Calculated properties

NaCl-type TlBr; AM05; bulk modulus 22 GPa; vs measured: TlBr (CsCl type, Pm-3m): bulk modulus = 22.4 GPa (300 K, adiabatic)
CsCl-type TiRu; PBE; bulk modulus 215 GPa
Rb6BiAs (space group P4/mmm, tetragonal); PBE; bulk modulus 10 GPa
Al, fcc (A1) input geometry; PET-OMat-S (machine-learned potential); bulk modulus 76 GPa; vs measured: bulk modulus = 72.2 GPa (300 K)
AlGa4PAs4 (space group Cm); GFN1-xTB (tight binding); bulk modulus 57 GPa
wurtzite AlSb (space group P6_3mc, hexagonal); CHGNet 0.3.0 (machine-learned potential); bulk modulus 48 GPa; vs measured: AlSb (sphalerite, F-43m): bulk modulus = 59.3 GPa (300 K, from elastic constants, ultrasonic wave propagation)
Na4HgSb2 (space group R-3m, rhombohedral); PET-OMat-S (machine-learned potential); bulk modulus 16 GPa
SnZrN2 (space group Ima2, orthorhombic); PET-OMAD-S (machine-learned potential); bulk modulus 76 GPa